Simulation summary

1. α-cristobalite SiO2(101) with 4.9 single silanols per nm², band of the O-H stretch of OH bonded to Hf (the 3rd highest in wavenumber of 3 such; one mode per cell) at the reacting site before the step Hf-O-H* + Zr(NMe2)4 → Hf-O-Zr(NMe2)3* + HNMe2 (earlier: HfCl4 binds at O-H and loses Cl as HCl, then H2O replaces the grafted group's Cl with OH, releasing HCl (three times)), 1.6 nm² cell: PBEsol (remark: not checked against measurements; rough, from few k-points) infrared intensity (per cell, summed over both in-plane directions) 53 km/mol
2. 5-atom Co cluster on hydroxylated monoclinic HfO₂(1̄11), with 2.3 terminal OH and 2.3 bridging OH per nm², lowest heaped or upright form: r2SCAN+rVV10 shortest Co-Co distance within the cluster 2.21 Å, shortest distance to a surface O atom 1.97 Å, net Bader charge on the cluster 0.44 e, net Hirshfeld spin moment on the cluster 9.2 μB, adhesion energy against the free cluster frozen in this shape (positive if bound) 4.64 eV
3. w-AlN, substitutional O impurity at the N site next to a substitutional Si impurity at the Al site, charge +1, spin 1/2, about Cs symmetry: HSE06 (remark: this charge is never the stable one) net spin on all the Al atoms 0.09 electrons, net spin on all the N atoms 0.25 electrons, net spin on all the O atoms 0.16 electrons, net spin on all the Si atoms 0.50 electrons
4. reaction Ti(CH3CH(CH3)O)4(g) + 2 Al(N(CH3)2)3(g) → TiAl(s) + AlH(N(CH3)2)2(g) + 4 CH3CHCH2(g) + 4 HCN(g) + 4 CO(g) + 23/2 H2(g): rev-vdW-DF2 (remark: this method missed its lab check, putting depositions too far uphill) electronic reaction energy 23.82 eV, reaction free energy with each gas at 1 bar (200 °C) 5.67 eV, reaction free energy with each gas at 1 bar (300 °C) 2.58 eV, reaction free energy with each gas at 1 bar (400 °C) -0.51 eV
5. single interstitial Rh atom in a-GeSe, charge +2, Fermi level at mid-gap, mean over cells' lowest sites: r2SCAN+rVV10 on r2SCAN geometries (remark: not checked against measurements; a learned potential made the glass) solution energy (against bulk Rh) -0.47 eV, solution energy (against a free Rh atom) -6.26 eV
6. one cobalt adatom on a 1×1 commensurate platinum overlayer two atomic layers thick on Ir(111): transition-state theory on r2SCAN+rVV10 (remark: not checked against measurements; the added element's arrangement is assumed) rate per path of hopping in the easiest direction (25 °C) 4.7e+09 s⁻¹, rate per path of hopping in the easiest direction (100 °C) 1.6e+10 s⁻¹, rate per path of hopping in the easiest direction (250 °C) 6.7e+10 s⁻¹
7. cation-codoped polar orthorhombic HfO₂ containing Sc (12.5% of cation sites) and Mo (6.25% of cation sites), stress-free, one quasi-random Hf26Sc4Mo2O64 cell, uniform polarization reversal with the polar and spacer layers swapping roles: r2SCAN (remark: the same calculation in r2SCAN+rVV10 missed its lab check; another path to the same state is lower; real films switch at far lower fields) intrinsic coercive field from the path's steepest slope (forward) 15.5 MV/cm, intrinsic coercive field from the path's steepest slope (backward) 20.5 MV/cm
8. CuCl surface with (110) orientation, reaction Cu* + Cl* + CH4(g) → Cu(CH3)* + HCl(g) at a top Cu atom (originally bonded to 3 Cl), 1.60 nm² cell: RPBE//r2SCAN+rVV10 (remark: not checked against measurements; the whole slab distorted, so it may not be the real surface) reaction energy of the ligand's uptake 1.76 eV
9. ZnInGaO₄ (R3m, No. 160), substitutional F impurity at the O site, ordered model, (1 Ga + 3 Zn)-coordinated O site, charge +1, no free-carrier scattering, 1e20 defects/cm³: HSE06 (partly with r2SCAN force constants) + T-matrix and Boltzmann transport (remark: the same calculation in r2SCAN missed its lab check on dopants that give free carriers; the defect's scattering is probably a little low; the real, disordered material conducts heat much less well) mean phonon-defect scattering rate from the force-constant change alone (0.5 THz) 0.011 ns⁻¹, mean phonon-defect scattering rate from the force-constant change alone (1 THz) 0.28 ns⁻¹
10. Si,C-codoped wurtzite Al₀.₆₇Sc₀.₃₃N with 8.33% of the cation sites occupied by Si and 8.33% of the anion sites by C, stress-free, one quasi-random Al28Sc16Si4C4N44 cell, uniform polarization reversal through the layered hexagonal structure: r2SCAN+rVV10 mean travel of the anions relative to the cations 1.013 Å, effective charge of an anion over its travel -3.10 e
11. gas-phase ligand exchange Ti(N(CH3)2)3Cp + Al(CH3)3 → Ti(N(CH3)2)2(CH3)Cp + Al(N(CH3)2)(CH3)2: transition-state theory with Eckart tunneling on ωB97M-V//ωB97X-D3(BJ) (remark: not checked against measurements; overstated, as the saddle lies below the reactants) log10 of the rate constant in cm³ molecule⁻¹ s⁻¹ (100 °C, high-pressure limit) -18.2, log10 of the rate constant in cm³ molecule⁻¹ s⁻¹ (200 °C, high-pressure limit) -18.1, log10 of the rate constant in cm³ molecule⁻¹ s⁻¹ (300 °C, high-pressure limit) -18.0, log10 of the rate constant in cm³ molecule⁻¹ s⁻¹ (400 °C, high-pressure limit) -17.8
12. TiN(100) with 3 Cl substituted for each N at 1.4 per nm², from the bare surface, recoil ejection of TiCl from the surface, kick along the outward normal to the group TiCl as a whole with ligands that it shared with its neighbours, which has 4 Ti-N and 3 Cl-Ti bonds to the surface and whose Ti lies 2.53 Å below the highest atom, 0.71 nm² cell at 0 K, one trajectory after a recoil of 9.946 eV, the departing fragment being the kicked atoms with any ligands that hung on them, less any that have broken away: r2SCAN molecular dynamics magnetic moment within the departing fragment's atomic spheres (at 100.04 fs) 1.38 μB, magnetic moment within the departing fragment's atomic spheres (at 118.9 fs) 1.37 μB, magnetic moment within the departing fragment's atomic spheres (at 135.15 fs) 1.55 μB, magnetic moment within the departing fragment's atomic spheres (at 154.79 fs) 1.64 μB, magnetic moment within the departing fragment's atomic spheres (at 180.05 fs) 1.64 μB
13. freestanding (001)-oriented Hf₀.₅Zr₀.₅O₂ thin film 6 cation layers thick, cut from the ferroelectric orthorhombic Pca2_1 phase, polar axis c, Hf and Zr in alternate planes, with 1 HF taken up on each face per 26 Å² cell, faces named by its polarization as cut: PBEsol on r2SCAN+rVV10 geometries (remark: not checked against measurements; the film left that phase as it relaxed, and what it became depends on the search) excess energy per surface area (mean of both faces, relative to the crystal and free HF at 0 K) 0.053 J/m², energy relative to the bulk monoclinic (P21/c) phase and free HF at 0 K 70.5 meV per cation
14. interstitial H in amorphous In2O3 (in cells of 150 atoms), mean over sites: HSE06 (remark: a learned potential made the glass; not checked against measurements; leaves out levels buried in the valence band, so may be too shallow; some of its traps are shallow in r2SCAN, and may ionise in a larger cell) filled Kohn-Sham defect level relative to the conduction band minimum (charge -1, as a hydroxyl beside two trapped electrons) -0.39 eV
15. reaction AlH(N(CH3)2)2* → AlH(N(CH3)2)* + N(CH3)2* on Al/Cu-terminated θ-CuAl2(101): harmonic transition-state theory on r2SCAN+rVV10//rev-vdW-DF2 (remark: the same calculation in rev-vdW-DF2 missed its lab check on barriers) log10 of the forward rate constant in s⁻¹ (200 °C) 8.7, log10 of the forward rate constant in s⁻¹ (300 °C) 9.6, log10 of the forward rate constant in s⁻¹ (400 °C) 10.3, log10 of the backward rate constant in s⁻¹ (300 °C, per site at unit coverages) 9.0, log10 of the reaction probability per collision from the gas (300 °C) 0.0
16. GaN(0001) with NH₃ on one quarter of the topmost Ga atoms and NH₂ on all the others, band of the Ga-N stretch of NH2 bonded to Ga (mixed with the torsion of NH2 bonded to Ga; 11 modes per cell), 1.0 nm² cell: PBEsol (remark: not checked against measurements; the slab has an unscreened polarization field) infrared intensity (per cell, field normal to the surface) 59 km/mol